Formula & Space group & Case & Theory & Remark & Result \\
\hline
wurtzite GaN & P63mc & Cd on Ga's site next to P on N's site, in its lowest form at each charge & HSE06 & the pair may not be bound; not checked against measurements & relaxation volume (charge -1, Fermi level at the valence band top) 22.3 Å³; relaxation volume (charge -1, Fermi level at the conduction band bottom) 16.2 Å³; slope of the formation energy with tensile biaxial strain in the (001) plane (charge -1, Fermi level at the valence band top) -438 meV/%; slope of the formation energy with tensile strain under uniaxial stress along [100] (charge -1, Fermi level at the valence band top) -149 meV/% \\
polar orthorhombic HfO$_2$ & No. 29 & Sr substitutional on Hf neighboring a Sc substitutional on Hf (Sr$_\text{Hf}$–Sc$_\text{Hf}$), lowest formation energy configuration for each q & HSE06 & the pair may not be bound; not checked against measurements & relaxation volume (charge -3, Fermi level at the valence band top) 16.6 Å³; relaxation volume (charge -3, Fermi level at the conduction band bottom) 12.4 Å³; slope of the formation energy with tensile biaxial strain in the (001) plane (charge -3, Fermi level at the valence band top) -292 meV/%; slope of the formation energy with tensile strain under uniaxial stress along [100] (charge -3, Fermi level at the valence band top) -24 meV/% \\
alpha-Al2O3 & R-3c & F on O's site next to Zn on Al's site, in its lowest form at each charge & DD-r2SCAN & not checked against measurements & relaxation volume (charge +1, Fermi level at the valence band top) 7.2 Å³; relaxation volume (charge +1, Fermi level at the conduction band bottom) 15.2 Å³ \\
4H-SiC & No. 186 & P substitutional on Si neighboring an As substitutional on Si (P$_\text{Si}$–As$_\text{Si}$), lowest formation energy configuration for each q & r2SCAN & not checked against measurements & relaxation volume (charge 0) 5.8 Å³; slope of the formation energy with tensile biaxial strain in the (001) plane (charge 0) -169 meV/%; slope of the formation energy with tensile strain under uniaxial stress along [100] (charge 0, minimum over orientations) -103 meV/%; slope of the formation energy with tensile strain under uniaxial stress along [100] (charge 0, maximum over orientations) 2 meV/% \\
zinc-blende GaAs & F-43m & Sc on Ga's site next to a vacancy of Ga, in the lowest form on its migration path & r2SCAN & a rival form or path lies close; an unsure charge correction; this method missed its lab check & relaxation volume (charge -3, Fermi level at the valence band top) -2.4 Å³; relaxation volume (charge -3, Fermi level at the conduction band bottom) -55.6 Å³ \\
monoclinic Ga$_2$O$_3$ & - & Zn substitutional on Ga neighboring a Ca substitutional on Ga (Zn$_\text{Ga}$–Ca$_\text{Ga}$), lowest formation energy configuration for each q & DD-r2SCAN & the pair may not be bound; not checked against measurements & relaxation volume (charge -2, Fermi level at the valence band top) 16.0 Å³; relaxation volume (charge -2, Fermi level at the conduction band bottom) 1.6 Å³; slope of the formation energy with tensile biaxial strain in the (001) plane (charge -2, Fermi level at the valence band top) -306 meV/%; slope of the formation energy with tensile strain under uniaxial stress along [100] (charge -2, Fermi level at the valence band top) -63 meV/% \\
monoclinic ZrO$_2$ & No. 14 & Ta substitutional on Zr neighboring a Ga substitutional on Zr (Ta$_\text{Zr}$–Ga$_\text{Zr}$), lowest formation energy configuration for each q & HSE06 & not checked against measurements & relaxation volume (charge -1, Fermi level at the valence band top) -4.7 Å³; relaxation volume (charge -1, Fermi level at the conduction band bottom) -4.1 Å³ \\